* SiH3CH3* on CsCl-structured RuSi(110), Ru/Si-terminated, precovered with 7.2 Cl nm⁻², lateral cell area: 0.97 nm²: RPBE//rev-vdW-DF2 (remark: the same calculation in rev-vdW-DF2 missed its lab check on clean surfaces; the layer rearranges into a higher form than its reference, and a lower one may exist) binding energy to the surface (negative if bound) 0.27 eV